Formula	Symmetry	Theory	Result
orthorhombic RbMg(NH)(NH2)	Pnma	r2SCAN+rVV10	b-axis hole effective mass 0.69 m₀
monoclinic Na7BiO6	C2/m	r2SCAN	b-axis hole effective mass 3.6 m₀; hole effective mass mh* at 10° from the (001) normal 6.3 m₀; hole effective mass mh* at 10° from [100] 18 m₀
hexagonal Ba3CeRu2O9	P63/mmc	r2SCAN	mh (∥ ab) 4.2 m₀
PbZrF6	Cmme	r2SCAN	b-axis hole effective mass 0.72 m₀; mh* (∥ c) 0.76 m₀; hole effective mass along [100] 5.4 m₀
triclinic C16H16Cl2N2O3	P-1	r2SCAN+rVV10	hole effective mass mh* at 2° from [100] 12 m₀; effective mass of holes at 10° to the ac-plane normal 39 m₀
orthorhombic FrMgGaF6	Imma	r2SCAN	hole effective mass along [100] 5.5 m₀; mh* (∥ c) 21 m₀; b-axis hole effective mass 37 m₀
Rb4K2BiSb	P-6m2	r2SCAN+rVV10	mh (∥ ab) 2.6 m₀; mh* (∥ c) 6.0 m₀
triclinic K2SnS3	P-1	r2SCAN+rVV10	hole effective mass mh* at 8° from [100] 1.3 m₀; hole effective mass mh* at 8° from the (001) normal 9.4 m₀; effective mass of holes at 11° to the ac-plane normal 34 m₀
rhombohedral Co2Fe3Cr(PO4)6	R3	r2SCAN+U	mh (∥ ab) 7.0 m₀; mh* (∥ c) 19 m₀
monoclinic C5H11KO8S	P21	r2SCAN+rVV10	hole effective mass mh* at 18° from the (001) normal 7.6 m₀; b-axis hole effective mass 14 m₀; hole effective mass mh* at 18° from [100] 28 m₀
tetragonal TaNbO4	I41md	r2SCAN	mh (∥ ab) 5.0 m₀; mh* (∥ c) 0.66 m₀
monoclinic C16H13Br2NO	P21/m	r2SCAN+rVV10	b-axis hole effective mass 1.9 m₀; hole mass 3° off the c-axis 13 m₀; valence-band hole effective mass at an angle of 3° to the reciprocal axis a* 44 m₀
triclinic NH4Li(NH3)4PNH2S3·NH3	P-1	r2SCAN+rVV10	hole mass mh at 8° off the b-axis 3.5 m₀; valence-band hole effective mass at an angle of 19° to the reciprocal axis a* 17 m₀; hole mass 18° off the c-axis 32 m₀
rhombohedral TaNS	R-3m	r2SCAN+rVV10	mh (∥ ab) 0.74 m₀; mh* (∥ c) 8.0 m₀
monoclinic C22H12S	P21	r2SCAN+rVV10	b-axis hole effective mass 9.2 m₀
tetragonal CsSmSe4	P4/nbm	r2SCAN+rVV10	mh (∥ ab) 0.31 m₀